When interstitial H at the coincidence interface of tetragonal MoSi2(110) with O-terminated α-quartz SiO2(0001) (most stable site, one solute atom per 1.59 nm², matched at 9:7 surface cells, rotated by 19°, SiO2 strained by 4.4% and 4%) is calculated with DFT (r2SCAN) (remark: an idealized interface, with no sites tried inside the SiO2; the partner has distorted), the shortest H-Mo distance from the solute is 1.85 Å, the shortest H-O distance from the solute is 2.53 Å, the Bader charge of the H solute is -0.38 e and the Voronoi volume of the H solute is 17.0 Å³.